Calculated properties

compound  case  theory  remark  result
bare amorphous InGaZnO4  Ga atom (bonded to 3 C, and to O of the surface) of intact adsorbed GaMe3, coverage 0.86 per nm²  r2SCAN on r2SCAN+rVV10 geometries  one small patch, and a learned potential made the glass; at best metastable, as a reacted form is lower  initial-state Bader charge of Ga (no core hole) 1.39 e; q_Bader(Ga) with the core hole (hole charge included) 1.67 e; adsorbate Bader electron gain in the core-hole state (overstates charge transfer) 0.24
α-quartz SiO2(0001) with 9.7 geminal silanols per nm²  etch step (*O)SiCl3 + HF(g) → *OH + SiCl3F(g) (HF breaking the last Si-O back bond; once the site has reacted with 1 HCl), 1.44 nm² cell  RPBE//r2SCAN+rVV10  r2SCAN+rVV10 missed its lab check on barriers; a higher saddle may lie on the way  energy barrier from the adsorbed reactants to the transition state 1.54 eV; E(TS) − E(separated reactants) 1.34 eV; reverse barrier height measured from the adsorbed product state 2.78 eV
unsupported 8-cation-layer (011) slab cleaved from ferroelectric o-HfO2 (Pca21)  c as the polar axis, uptake of 3 H2O per surface in a 37 Å² cell  one-shot HSE06 on r2SCAN+rVV10 orbitals and geometries  the same calculation in r2SCAN+rVV10 missed its lab check; includes the effect of the field from its faces' net charge; rough, as the bare film leaves this phase  [E(slab + n H2O) − E(bare slab) − n E(H2O)]/n -0.955 eV
c-silicon  substitutional nitrogen impurity, net magnetization 0 μB (q = +1), 1 μB (q = 0)  HISS  such values missed their lab check  reorganization energy in charge state +1, from the optimized geometry of charge state 0 0.44 eV; reorganization energy in charge state 0, from the optimized geometry of charge state +1 0.53 eV